Computed values

Formula & Space group & Functional & Remark & Net moment [μB/atom] \\
\hline
V3Au & P4/nmm & r2SCAN meta-GGA & - & 0.00 \\
Gd2MgNiO6 & P21/c & r2SCAN meta-GGA & - & 0.00 \\
GaTi4Se8I & R3m & r²SCAN+rVV10 & the magnetic order is undecided & 0.14 \\
monoclinic Hg$_{2}$CdSe$_{3}$ & Cc, #9 & r²SCAN+rVV10 & - & 0.00 \\